First-principles data

Mg4Pd3In (space group P4/mmm) by rSCAN -> density of states N(E) averaged over approximately E_F ± 0.2 eV 0.320 states/eV per atom
BaLaNiRuO6 (space group I-4) by r2SCAN meta-GGA -> formation energy -2.33 eV/atom
NiAgB2Br8 (space group P-3m1) by DFT (PBEsol) -> near-E_F spin polarization -98.55 %, maximum atom-resolved spin moment 0.840 μ_B
ordered LaCd0.5Zn0.5BiO (space group P-4m2) by BEEF-vdW (remark: without LO-TO splitting) -> ω_max(Γ) 332 1/cm
Co3Sb (space group Pm-3m) by HSE06 hybrid DFT (remark: doubtful) -> calculated E_gap 0.46 eV
Cu2ZnGeTe4 (space group Ama2) by SCAN+rVV10 -> density of states N(E) averaged over approximately E_F ± 0.4 eV 0.346 states/eV per atom
ZrPd5In (space group P4/mmm) by DFT-LDA -> V/N 16.6 Å³/atom
C8H18As2O4 (space group C2/m), pressure: 4 GPa by HSE06+D3 -> calculated E_gap 5.28 eV
Cs2NaNbOBr5 (space group I4mm) by MGGAC (remark: doubtful: the average over energy may be far from the value at the Fermi level itself, and can even change the other way) -> density of states N(E) averaged over approximately E_F ± 0.2 eV 0.511 states/eV per atom
Sn2O3H2 (space group R-3) by DFT-LDA -> calculated E_gap 0.49 eV
Co3AgCu4 (space group P2/m) by EAM (force field) -> lowest zone-center optical phonon frequency (negative if imaginary) 75.06 1/cm
CsLiCdSe2 (space group Cm) by vdW-DF3-opt2 -> CBM effective mass 0.21 m₀
W2Ir3Co3 (space group P-6m2) by r2SCAN meta-GGA -> density of states N(E) averaged over approximately E_F ± 0.2 eV 0.465 states/eV per atom, near-E_F spin polarization 8.42 %, maximum atom-resolved spin moment 1.308 μ_B
PtPd2Al (space group P4/mmm) by DFT (PBEsol) -> C13 180.3 GPa, C33 280.5 GPa, C44 108.0 GPa, VRH Poisson's ratio 0.339, polycrystalline P-wave velocity 4.990 km/s, isotropic aggregate V_S 2.463 km/s
Hg3WN4 (space group I-42m) by r2SCAN meta-GGA (remark: doubtful: the gap is so narrow that the bands may be crossed or inverted) -> calculated E_gap 0.06 eV
ordered Hg0.4Zn0.6S0.4Te0.6 (space group R3m) by MACE-MPA-0 (machine-learned potential) -> formation energy -0.37 eV/atom
HgMg2S2Te (space group P3m1), [0001] axis strained uniaxially by +1% by DFT (PBEsol) -> V/N 26.6 Å³/atom
CaK2I4 (space group C2/m) by HSEsol -> calculated E_gap 4.49 eV
Al4GaN5 (space group I-4m2) by HSE06 hybrid DFT -> calculated smallest valence-to-conduction band gap at the same k-point 4.647 eV
NbIr (space group P4/mmm), -2% uniaxial strain along [001] by HSEsol -> calculated E_gap 0.00 eV; vs observed: unstrained NbIr (phase not stated): band gap = 0 eV (a metal, no gap)
AuCuO (space group P21/m) by HSE06 hybrid DFT -> unit-cell parameter a 4.573 Å, unit-cell edge length b 6.417 Å, unit-cell parameter c 6.298 Å, D_calc 9.950 g/cc, mean nearest-neighbour (NN) spacing 1.928 Å, conventional-cell β 92.70 degrees
Ba3SnS4 (space group P4/mmm) by mBJ -> CBM effective mass 0.28 m₀
Ca6In2O (space group Fm-3m) by SevenNet-0 (machine-learned potential) -> formation energy -0.98 eV/atom
Cr2TiW2N5 (space group P3m1), P3m1 order with 5% unlike pairs by r2SCAN meta-GGA -> density of states N(E) averaged over approximately E_F ± 0.4 eV 0.456 states/eV per atom, near-E_F spin polarization 62.08 %, maximum atom-resolved spin moment 1.805 μ_B
Ga2TeSe (space group P-3m1), P-3m1 order with 17% unlike pairs by PBEsol+D3 (remark: doubtful: it includes the strain energy of another functional's geometry) -> total-energy difference E − E(ordered P63mc) 4.920 meV atom⁻¹
C2H4N2Se2 (space group P21/c), at 1 GPa by PET-OMAD-S+D3(BJ) (machine-learned potential) -> V/N 11.3 Å³/atom
RuNiAu5Al (space group Pmm2) by SevenNet-l3i5 (machine-learned potential) (remark: without LO-TO splitting) -> ω_max(Γ) 225 1/cm
Cs2ZnSnTeSe3 (space group Cm) by HSE06 hybrid DFT -> calculated smallest valence-to-conduction band gap at the same k-point 2.498 eV, reciprocal of the direction-averaged inverse hole effective mass 0.632 m₀
HfMo5 (space group Cmmm) by r2SCAN meta-GGA -> density of states N(E) averaged over approximately E_F ± 0.2 eV 0.451 states/eV per atom, VRH shear modulus G 104.7 GPa, polycrystalline Young's modulus (Hill) 273.3 GPa, VRH Poisson's ratio 0.306, polycrystalline P-wave velocity 5.791 km/s, isotropic aggregate V_S 3.063 km/s
Pb3SnS4 (space group Cmmm) by HSE06 hybrid DFT -> calculated E_gap 0.42 eV
ScAg2O4 (space group I41/a), +2% biaxial strain in the (001) plane, other dimensions held by DFT (PBEsol) (remark: doubtful: the average over energy may be far from the value at the Fermi level itself, and can even change the other way) -> density of states N(E) averaged over approximately E_F ± 0.4 eV 0.515 states/eV per atom
μ-Ta7Co6, [0001] axis strained uniaxially by +2% by r2SCAN meta-GGA -> density of states N(E) averaged over approximately E_F ± 0.4 eV 1.025 states/eV per atom, strain energy per atom 5.765 meV atom⁻¹, σ_uniaxial (tensile > 0) 6.467 GPa